First-principles data

Formula; Space group; Case; Method; Remark; Mean density of states in a window of roughly ±0.4 eV centred on E_F [states/eV per atom]
TiVC2; R-3m; neutral C interstitial, 28-atom cell; PBE; -; 0.364
SrPb3; Pm-3m; -; PBEsol; doubtful; 0.452
W2Mo3Si3; Ibam; -; r2SCAN; -; 0.552
CuO; P4_2/mmc; nitrogen substituting for oxygen, 6.25% N-doped; PBE; -; 0.554